Task: estimate the DD-RSH-CAM+SOC result for VAg$_{2}$PO$_{6}$ [C2/m] (pressurized to 6 GPa).
Answer: theoretical minimum direct energy gap 4.509 eV

Task: estimate the GGA-PBEsol result for RhEuSi [P4/nmm] (remark: without LO-TO splitting).
Answer: maximum zone-center phonon frequency (no LO-TO splitting) 344 1/cm

Task: estimate the PET-OMat-S (machine-learned potential) result for Ba$_{2}$SeSI$_{2}$ [C2].
Answer: atomic volume 40.0 Å³ per atom

Task: estimate the r2SCAN+SOC result for L21 Mn$_{2}$VSi (pressurized to 7.5 GPa).
Answer: D(E) averaged from about 0.2 eV below to about 0.2 eV above E$_{F}$ 0.739 states/eV per atom

Q: What does r²SCAN give for Lu$_{3}$LiNa$_{2}$S$_{6}$ [C2/m] (remark: doubtful)?
A: The m$_{e}$* is 0.49 mₑ.

Task: estimate the HSE result for CsKCaBrI3 [Imm2] (on the lattice of CsRbCaBrI3).
Answer: average distance from each atom to its closest neighbor 3.219 Å and mean bond length between the K site and its 9 nearest neighbours 4.050 Å

Q: What does GGA-PBEsol give for VScN$_{2}$ [R$\bar{3}$m]?
A: The ρ$_{0λ}$ averaged over transport directions is 11.29 10⁻¹⁶ Ω m², the basal-plane resistivity scaling figure of merit (ρ$_{0λ}$) is 9.643 10⁻¹⁶ Ω m², the ρλ along the c-axis is 17.17 10⁻¹⁶ Ω m², the Poisson's ratio (Hill) is 0.216, the longitudinal sound velocity v$_{l}$ (polycrystalline) is 9.925 km/s and the transverse acoustic velocity v$_{T}$ in polycrystalline form is 5.970 km/s.

Task: estimate the GGA-PBEsol result for NiCaGeSi$_{2}$ [I4mm].
Answer: atomic volume 16.4 Å³ per atom

Task: estimate the BLYP result for SnCuScMg [F$\bar{4}$3m].
Answer: heat of formation -0.23 eV/atom

Q: What does r²SCAN give for Al$_{2}$V$_{3}$Ti$_{3}$C$_{4}$ [P$\bar{3}$m1] (same cell size and shape as Ti$_{3}$Ta$_{3}$Al$_{2}$C$_{4}$)?
A: The electron-phonon resistivity at 300 K is 37.7 μΩ-cm.

Q: What does GGA-PBEsol give for NiSrF$_{6}$ [R$\bar{3}$m] ((11$\bar{2}$0) plane strained biaxially by -4.5%, remaining dimensions unchanged)?
A: The lowest zone-centre optic mode frequency (negative when imaginary) is -78.93 1/cm, the average electronic part of the relative permittivity is 3.649 and the orientationally averaged refractive index in the long-wavelength limit is 1.910.

Task: estimate the PBEsol+D3(BJ) result for CuGa2AsS2 [I-4m2] (+1% uniaxial strain along [100]).
Answer: energy relative to the unstrained structure 0.605 meV per atom and uniaxial tensile stress (negative in compression) 1.027 GPa